Task: estimate the DD-PBE0 on HSE06 geometries result for a substitutional Zn impurity at the Si site (Zn_Si) in 4H-silicon carbide (P6_3mc, No. 186) (4H polytype, charge -1, spin 1/2, on the hexagonal site of Si, about Cs symmetry, nucleus: Zn with 4 C at 2.00 to 2.17 Å, part of the defect, 2.17 Å from the atom with the most spin) (remark: the isotropic part lacks core polarization).
Answer: ⁶⁷Zn Fermi contact parameter a -30.3 MHz and axial component (A∥ − A_iso)/2 of the ⁶⁷Zn hyperfine tensor 10.6 MHz

Q: What does ωB97M-V/SMD//B3LYP-D4 with no outer waters give for the aqueous [Zr(H2PO4)(OH)(H2O)6]²⁺ ion (dodecahedral, singlet, ligand bound by 1 phosphoryl O, protonated at phosphoryl O ×2; ligand, in any protonation state: phosphate)?
A: The Wiberg bond order from Zr to the ligand's phosphoryl O is 0.61, the zirconium–hydroxo Wiberg bond order (WBO) is 0.94, the lowest Zr–O(H2O) WBI is 0.30 and the max. WBI(Zr–OH2) is 0.36.

Q: What does PBEsol on HSE06 geometries give for a substitutional Mg impurity at the Si site (Mg_Si) in beta-silicon nitride (charge -1, spin 1/2, about Cs symmetry, nucleus: Si with 4 N at 1.73 Å, 4.17 Å from the atom with the most spin, mean of 2 alike) (remark: the isotropic part lacks core polarization)?
A: The A_iso(²⁹Si) is 1.33 MHz and the anisotropic HF interaction constant b for ²⁹Si (defined by A∥ = a + 2b) is -0.15 MHz.

Task: estimate the TASK on r²SCAN+rVV10 geometries result for the TiN/o-Hf0.5Zr0.5O2/TiN stack in short circuit ((001)-oriented Pca2_1 film, Ti-terminated (111) electrodes) (8 cation planes thick, ordered alloy, rock-salt TiN strained to fit the film, abrupt single-domain model, polarization counted from cubic fluorite, with Ti in place of all the outermost cations at its top interface, at the bottom electrode) (remark: the same calculation in r2SCAN+rVV10 missed its lab check; sensitive to spin; includes any change in the interface's bonding).
Answer: switching-induced shift of the electron injection barrier (P away from minus toward the electrode) 0.51 eV

Q: What does r²SCAN give for a Zn atom (neighbours O at 2.02, 2.03, 2.03 and 2.07 Å; nearest metal Zn at 2.88 Å; 1.96 Å from the defect) at an O vacancy (charge +1; the missing O was bonded to 1 Ga and 2 Zn; nearest metals Ga at 1.8 Å, Zn at 2.0 Å, Zn at 2.3 Å, Zn at 3.1 Å and Zn at 3.1 Å) in amorphous phase of In-Ga-Zn-O with 1:1:4 cation stoichiometry (remark: a learned potential made the glass; this form is never the stable one in HSE06)?
A: The site-projected s spin magnetisation (PAW sphere) is 0.005 electrons, the p spin population ρp inside the atom's PAW sphere is 0.009 electrons and the l = 2 spin population in the atom's PAW augmentation sphere is 0.014 electrons.

Task: estimate the HSE06 on r²SCAN+rVV10 geometries result for aluminum-doped ZrO2 in the polar Pca2_1 phase, Al on 6.25% of cation sites with compensating V_O on 1.56% of O sites ((111) epitaxial film, -1% biaxial strain, alloy modeled by one Zr30Al2O63 SQS, polarization reversal of 32 formula units along the lowest path found without constraints) (remark: not checked against measurements; the polar phase is strongly distorted).
Answer: polarisation switching barrier 13.9 meV per formula unit

Q: What does r²SCAN give for an In atom (bonded to 5 O; 3.24 Å from the defect) at an O vacancy holding one H (charge +1; as H on metal; the missing O was bonded to 1 In and 2 Ga; nearest metals Ga at 1.8 Å, Ga at 2.0 Å, In at 2.5 Å, In at 3.2 Å and Zn at 3.2 Å) in a-InGaZnO4 model prepared by cooling at 270 K/ps (remark: such values missed their lab check, which had only other elements; a learned potential made the glass; includes a lasting rearrangement of the glass)?
A: The C_Q(¹¹⁵In) is 309 MHz and the EFG tensor asymmetry is 0.35.

Q: What does r²SCAN give for Ta at the Σ13 (431)[-111] symmetric tilt grain boundary in bcc Mo (area per solute atom of 1.01 nm²) (remark: only its sign was checked against measurements)?
A: The Rice-Wang ΔW_sep per solute, no solute migration to a better surface site after cleavage (< 0 embrittling) is 0.23 eV and the areal change in separation energy caused by the solute, with no solute rearrangement to other sites on the fracture surface is 0.04 J m⁻².